Simulation summary

- intermetallic PtNi3 (P2/m, No. 10): GGA-PBE mean distance from the Ni site to its 14 nearest neighbours 2.709 Å